DFT results

BaGa3Sn2 [P-3m1] by GGA-PBEsol → energy of formation -0.34 eV per atom
CuZr2 [C2/m] by GGA-PBEsol → lattice constant a 10.47 Å, lattice constant b 3.205 Å, lattice constant c 8.092 Å, density 7.243 g/cm³, mean distance to the nearest neighbour 2.638 Å, β of the conventional cell 123.8 °
Fe3CoPdNi(010) [Amm2], film thickness 7.1 Å by r2SCAN+rVV10 (remark: doubtful: it includes the strain energy of another functional's geometry) → surface energy 2.51 J/m²
Hf2TiN3(010) [Immm], film thickness 6.7 Å by GGA-PBE → surface energy 1.40 J/m²
Mg4TiN4 [P-43m], C dopant on a N site (C_N), with 6.25% carbon by GGA-PBE → lattice constant a 4.862 Å, mean distance from the doped site to its 5 nearest neighbours 2.223 Å, change in volume per atom 1.087 %
CrCo2(001) [I4/mmm], film thickness 10.3 Å by GGA-PBEsol (remark: doubtful) → density of states within about 0.2 eV of the Fermi level 1.713 states/eV per atom
NaBH4 [P42/nmc], (001) surface, 5.8 Å film by PBEsol+D3(BJ) → surface energy 0.31 J/m²
InAl4P3As2(100) [Imm2], film thickness 6.0 Å by GGA-PBEsol → surface energy 0.90 J/m²